Computed values

With HSE06-D3//r²SCAN+rVV10, we obtain for HfCl₄ on the dehydroxylated, siloxane-bridged α-quartz SiO₂(0001) surface (coverage 0.70 × 10¹⁴ cm⁻², molecular state) (remark: not checked against measurements) an adsorption energy, negative when adsorption is favourable of -0.56 eV.